compound & symmetry & method & atomic volume [Å3/atom] \\
\hline
tetragonal SnZn4Se5 & No. 139 & PET-OMat-S (machine-learned potential) & 21.2 \\